{"compound": "pair of neutral Zr and Rh atoms in vacuum", "system": "lowest electronic state found, relative to the separated-atom limit", "method": "scalar-relativistic r2SCAN", "remark": "not checked against measurements; r2SCAN's free Zr atom has a configuration that isn't the lowest in CCSD(T)", "energy relative to the separated atoms at R = 1 Å [eV]": 181.5, "energy relative to the separated atoms at R = 1.1 Å [eV]": 107.8, "energy relative to the separated atoms at R = 1.2 Å [eV]": 63.61, "energy relative to the separated atoms at R = 1.3 Å [eV]": 36.49, "energy relative to the separated atoms at R = 1.4 Å [eV]": 19.59, "energy relative to the separated atoms at R = 1.5 Å [eV]": 9.119}